At the ωB97M-V//ωB97X-D3(BJ) level, an intermediate of the gas-phase ligand exchange MoO2(acac)2 + BH3 → MoH(O)2(acac) + BH2OC(CH3)(CHC(CH3)(O)) (singlet, with both the old and the new bonds; acac: acetylacetonate) (remark: not checked against measurements) shows an enthalpy change from the free reactants at 298 K of -38.2 kJ mol⁻¹.
At the PBE0-D3(BJ)//ωB97X-D3(BJ) level, the reactant complex of the gas-phase ligand exchange AlF3 + Si(CH3)3(N(CH3)2) → Al(N(CH3)2)F2 + SiF(CH3)3 (singlet) (remark: not checked against measurements) shows an enthalpy change from the free reactants at 298 K of -183.0 kJ mol⁻¹.
According to PW6B95-D3(BJ)//ωB97X-D3(BJ), the product complex of the gas-phase ligand exchange In(CH3)3 + TiCl4 → In(CH3)2Cl + Ti(CH3)Cl3 (singlet) (remark: not checked against measurements) has an enthalpy change from the free reactants at 298 K of -73.0 kJ mol⁻¹.
At the PBE0-D3(BJ)//ωB97X-D3(BJ) level, the reactant complex of the gas-phase protolysis MoH2(EtCp)2 + HI → MoH2(EtCp)I + EtCpH (singlet; EtCpH: 1-ethylcyclopentadiene) (remark: not checked against measurements) shows an enthalpy change from the free reactants at 298 K of -41.8 kJ mol⁻¹.
According to r2SCAN-D4//ωB97X-D3(BJ) (ωB97X-V for some structures), the reactant complex of the gas-phase oxidative addition Ru(PhEt) + HBr → RuH(PhEt)Br (triplet; PhEt: ethylbenzene) (remark: not checked against measurements) has an enthalpy change from the free reactants at 298 K of -68.6 kJ mol⁻¹.
At the r2SCAN-D4//ωB97X-D3(BJ) level, the post-reaction complex of the ligand exchange Rh(CH3)Cl2 + Al(CH3)3 → Rh(CH3)2Cl + Al(CH3)2Cl in the gas phase (triplet) (remark: not checked against measurements) shows an enthalpy change from the free reactants at 298 K of -196.6 kJ mol⁻¹.
At the ωB97M-V//ωB97X-D3(BJ) level, the product complex of the gas-phase ligand exchange Ir(acac)(cod) + Al(CH3)2Cl → Ir(cod)Cl + Al(acac)(CH3)2 (singlet; acac: acetylacetonate, cod: 1,5-cyclooctadiene) (remark: not checked against measurements) shows an enthalpy change from the free reactants at 298 K of -165.9 kJ mol⁻¹.
At the r2SCAN-D4//ωB97X-D3(BJ) level, the post-reaction complex of the ligand exchange Al(CH3)2Cl + BBr3 → Al(CH3)BrCl + BBr2CH3 in the gas phase (singlet) (remark: not checked against measurements) shows an enthalpy change from the free reactants at 298 K of -148.9 kJ mol⁻¹.
According to r2SCAN-D4//ωB97X-D3(BJ), an intermediate of the gas-phase ligand exchange AlH(C2H5)2 + AlH3 → AlH2(C2H5) + AlH2(C2H5) (singlet, with both the old and the new bonds) (remark: not checked against measurements) has an enthalpy change from the free reactants at 298 K of -131.8 kJ mol⁻¹.
At the r2SCAN-D4//ωB97X-D3(BJ) level, the pre-reactive complex for gas-phase ligand exchange between BBr(CH2CH3)2 and Zn(C2H5)2 to form B(CH2CH3)3 and Zn(C2H5)Br (singlet) (remark: not checked against measurements) shows an enthalpy change from the free reactants at 298 K of -22.4 kJ mol⁻¹.
According to PW6B95-D3(BJ)//ωB97X-D3(BJ), the product complex of the gas-phase protolysis Pt(MeCp)(CH3)3 + CH3CH2OH → Pt(CH3CH2O)(CH3)3 + MeCpH (singlet; MeCpH: 1-methylcyclopentadiene) (remark: not checked against measurements) has an enthalpy change from the free reactants at 298 K of 73.4 kJ mol⁻¹.
At the r2SCAN-D4//ωB97X-D3(BJ) level, an intermediate of the gas-phase reaction Hf(CH3O)(MeCp)2(CH3) + HOSiH2OSiH2OH → Hf(OSiH2OSiH2OH)(CH3O)(MeCp)2 + CH4 (singlet, whose only reacting bonds are the old H-O and the new H-C, off the path; path: direct proton transfer from the second OH; second reactant: a molecular model of a pair of neighbouring silanols; surface modeled: silica) (remark: not checked against measurements) shows an enthalpy change from the free reactants at 298 K of -225.1 kJ mol⁻¹.
At the PW6B95-D3(BJ)//ωB97X-D3(BJ) level, the product complex of the gas-phase reaction Si(CH3)2(N(CH3)2)2 + Si(OH)3(Si(OH)3) → Si(CH3)2(N(CH3)2)(Si(OH)3) + Si(OH)3(N(CH3)2) (singlet; second reactant: a molecular model of an oxygen vacancy, which is an Si-Si bond; surface modeled: silica) (remark: not checked against measurements) shows an enthalpy change from the free reactants at 298 K of -76.3 kJ mol⁻¹.
At the r2SCAN-D4//ωB97X-D3(BJ) level, the product complex of the gas-phase ligand exchange MoO(CH3)Cl3 + Al(CH3)3 → MoO(CH3)2Cl2 + Al(CH3)2Cl (singlet) (remark: not checked against measurements) shows an enthalpy change from the free reactants at 298 K of -109.6 kJ mol⁻¹.
According to ωB97M-V//ωB97X-D3(BJ), the reactant complex of the gas-phase insertion SiH(CH3)3 + GeH2 → CH3Si(CH3)2GeH3 (singlet) (remark: not checked against measurements) has an enthalpy change from the free reactants at 298 K of -51.5 kJ mol⁻¹.
At the ωB97M-V//ωB97X-D3(BJ) level, an intermediate of the gas-phase ligand exchange Ru(Me-amd)2(CO)2 + BCl3 → Ru(Me-amd)Cl(CO)2 + BCl2N(C(CH3)(NCH3))(CH3) (singlet, with both the old and the new bonds; Me-amd: N,N'-dimethylacetamidinate) (remark: not checked against measurements) shows an enthalpy change from the free reactants at 298 K of -140.1 kJ mol⁻¹.
According to PW6B95-D3(BJ)//ωB97X-D3(BJ), the post-reaction complex of the ligand exchange ScBr3 + In(CH3)3 → Sc(CH3)Br2 + In(CH3)2Br in the gas phase (singlet) (remark: not checked against measurements) has an enthalpy change from the free reactants at 298 K of -132.5 kJ mol⁻¹.
According to PW6B95-D3(BJ)//ωB97X-D3(BJ), the pre-reactive complex for gas-phase ligand exchange between ScBr3 and SiH2Cl2 to form ScHBr2 and SiHBrCl2 (singlet) (remark: not checked against measurements) has an enthalpy change from the free reactants at 298 K of -69.4 kJ mol⁻¹.
At the PW6B95-D3(BJ)//ωB97X-D3(BJ) level, the product complex of the gas-phase abstraction Mo(PhMe)2 + OH → Mo(cyclo[C(CH2)CHCHCHCHCH])(PhMe) + H2O (doublet) (remark: not checked against measurements) shows an enthalpy change from the free reactants at 298 K of -142.4 kJ mol⁻¹.
According to r2SCAN-D4//ωB97X-D3(BJ), the encounter complex of Co(CO)3 and HBr en route to the oxidative-addition product CoHBr(CO)3 in the gas phase (doublet) (remark: not checked against measurements) has an enthalpy change from the free reactants at 298 K of -38.9 kJ mol⁻¹.
According to PW6B95-D3(BJ)//ωB97X-D3(BJ), the reactant complex of the gas-phase insertion NbH3Cp2 + SiF2 → NbH2(SiHF2)Cp2 (singlet) (remark: not checked against measurements) has an enthalpy change from the free reactants at 298 K of -64.0 kJ mol⁻¹.
According to ωB97M-V//ωB97X-D3(BJ), the reactant complex of the gas-phase abstraction Rh(C2H4)2(acac) + Cl → Rh(CH3C(O)CHC(CH2)O)(C2H4)2 + HCl (doublet; acac: acetylacetonate) (remark: not checked against measurements) has an enthalpy change from the free reactants at 298 K of -177.8 kJ mol⁻¹.
At the ωB97M-V//ωB97X-D3(BJ) level, the reactant complex of the gas-phase silylation InF3 + SiHCl3 → In(SiCl3)F2 + HF (singlet) (remark: not checked against measurements) shows an enthalpy change from the free reactants at 298 K of -48.1 kJ mol⁻¹.
According to ωB97M-V//ωB97X-D3(BJ), the reactant complex of the gas-phase ligand exchange MoO2F2 + Al(N(CH3)2)3 → MoO2(N(CH3)2)F + Al(N(CH3)2)2F (singlet) (remark: not checked against measurements) has an enthalpy change from the free reactants at 298 K of -154.2 kJ mol⁻¹.
At the PBE0-D3(BJ)//ωB97X-D3(BJ) level, the product complex of the gas-phase reaction Ru(C2H5)Cp(CO)2 + Si(OH)3(Si(OH)3) → Ru(Si(OH)3)(C2H5)(CO)2 + Si(OH)3(cyclo[CHCHCHCHCH]) (singlet; second reactant: a molecular model of an oxygen vacancy, which is an Si-Si bond; surface modeled: silica) (remark: not checked against measurements) shows an enthalpy change from the free reactants at 298 K of -27.2 kJ mol⁻¹.
At the ωB97M-V//ωB97X-D3(BJ) level, the post-reactive complex in the gas-phase reaction of NbH2F3 with H2 to give NbH3F2 and HF (singlet) (remark: not checked against measurements) shows an enthalpy change from the free reactants at 298 K of 82.2 kJ mol⁻¹.
According to PBE0-D3(BJ)//ωB97X-D3(BJ), the pre-reactive complex for gas-phase ligand exchange between InCl3 and SiH2I2 to form InCl2I and SiH2ClI (singlet) (remark: not checked against measurements) has an enthalpy change from the free reactants at 298 K of -46.9 kJ mol⁻¹.
At the ωB97M-V//ωB97X-D3(BJ) level, the pre-reactive complex for the protonolysis reaction BBr3 + HN(CH3)2 → BBr2N(CH3)2 + HBr in the gas phase (singlet) (remark: not checked against measurements) shows an enthalpy change from the free reactants at 298 K of -146.6 kJ mol⁻¹.
At the ωB97M-V//ωB97X-D3(BJ) level, the pre-reactive complex for gas-phase ligand exchange between NiHCl and AlH3 to form NiH2 and AlH2Cl (triplet) (remark: not checked against measurements) shows an enthalpy change from the free reactants at 298 K of -163.3 kJ mol⁻¹.
At the PBE0-D3(BJ)//ωB97X-D3(BJ) level, the product complex of the gas-phase ligand exchange Al(CH3)2Cl + Al(N(CH3)2)3 → Al(N(CH3)2)(CH3)2 + Al(N(CH3)2)2Cl (singlet) (remark: not checked against measurements) shows an enthalpy change from the free reactants at 298 K of -247.2 kJ mol⁻¹.
According to ωB97M-V//ωB97X-D3(BJ), the reactant complex of the gas-phase abstraction RuCl2(CO)3 + SiCl3 → RuCl(CO)3 + SiCl4 (doublet) (remark: not checked against measurements) has an enthalpy change from the free reactants at 298 K of -156.7 kJ mol⁻¹.
According to PBE0-D3(BJ)//ωB97X-D3(BJ), the product complex of the gas-phase protolysis Rh(EtCp)(chd) + CH3OH → Rh(CH3O)(chd) + EtCpH (singlet; EtCpH: 1-ethylcyclopentadiene, chd: 1,3-cyclohexadiene) (remark: not checked against measurements) has an enthalpy change from the free reactants at 298 K of 91.2 kJ mol⁻¹.